When GaRuF6 (space group R-3) is calculated with DFT-HSE06, the calculated Eg is 2.80 eV. We ran DFT-r2SCAN on tetragonal Fe2 Nb1 Pt1 (space group P4/mmm, no. 123) and found that its calculated Eg is 0.00 eV.